DFT results

PBEsol ΔSCF on r2SCAN+rVV10 geometries predicts that a surface In atom (bonded to 5 O; 1.5 Å below the adsorbate-free surface's top heavy atom) beside the adsorbed product of the step O-InMe2* + H2O2 → O-InMe(OMe)* + H2O (earlier: InMe3 binds at O-H and loses Me as CH4) on In2O3(111) (bixbyite, hydroxylated, bridging OH: 3.4 nm⁻²) (surface coverage 0.56 nm⁻²) (remark: its lab check passed, but had no case like this; its calibration, in a metal, may not carry over; the product may have lower forms) has a core-level In 3d5/2 binding energy (from the vacuum level of the adsorbate-free surface, calibrated to one measured line) of 448.67 eV. PBEsol ΔSCF on r2SCAN+rVV10 geometries predicts that a surface In atom (bonded to 3 P, and to N of the adsorbate; 0.1 Å below the adsorbate-free surface's top heavy atom) beside the adsorbed product of the step Ti(NMe2)4 → Ti(NMe2)3* + NMe2* on clean InP(110) surface (surface coverage 0.68 nm⁻²) (remark: its lab check passed, but had no case like this; its calibration, in a metal, may not carry over; the product may have lower forms) has a core-level In 3d5/2 binding energy (from the vacuum level of the adsorbate-free surface, calibrated to one measured line) of 448.85 eV.